MgPb$_{2}$SSe$_{2}$ (P3m1, No. 156) by TPSS → formation enthalpy -0.83 eV per atom
RbCsMgBr$_{3}$Cl (Imm2, No. 44) by PBEsol → formation enthalpy -1.87 eV per atom
LuPd$_{2}$Ga$_{2}$ (I4/mmm, No. 139) by SevenNet-l3i5 (machine-learned potential) → formation enthalpy -0.72 eV per atom
K$_{2}$Mg$_{2}$SbP (P4mm, No. 99), 1/1 SL by r²SCAN → formation enthalpy -0.74 eV per atom